DFT results

With r²SCAN+rVV10, we obtain for CaY2HfSe6 (Fdd2) a G of 30 GPa and a Young's modulus (Y) of 73 GPa.
With HSE, we obtain for Ba4AcAsS4 (I4/m) a calculated minimum direct energy gap of 1.41 eV and a calculated electronic band gap E_g with SOC included of 1.41 eV.